DFT results

cubic N$_2$H$_8$AtCl (space group F-43m), at 3 GPa by PBEsol+SOC -> mean atomic volume 10.4 Å^3/atom
tetragonal Rb$_2$TeCl$_4$I$_2$ (space group I4/m) by LAK -> electron effective mass 0.61 m0
trigonal TiCdTeO$_6$ (space group P312) by DFT-r2SCAN -> mean atomic volume 12.3 Å^3/atom
In4AlAs3Sb2 (space group R3m), +1.5% biaxial strain in the (0001) plane, other dimensions held by DFT-r2SCAN -> near-Fermi-level density of states (DOS, window half-width ≈ 0.2 eV) 0.033 states/eV per atom, E(ε) − E(0) 5.126 meV atom⁻¹, average in-plane stress (σ$_{xx}$ + σ$_{yy}$)/2 (tensile > 0) 1.764 GPa